Task: estimate the HSE06 result for Cs2CdGeS2O2 (space group C2) (remark: doubtful: the cell and its end members may not have kept one structure).
Answer: alloy formation enthalpy from the I-4 parent compounds Cs2CdGeO4 and Cs2CdGeS4 43.91 meV atom⁻¹

Task: estimate the LDA result for Cs2CdGeS3O (space group P1) (remark: doubtful: it includes the strain energy of another functional's geometry).
Answer: alloy formation enthalpy from the I-4 parent compounds Cs2CdGeO4 and Cs2CdGeS4 11.06 meV atom⁻¹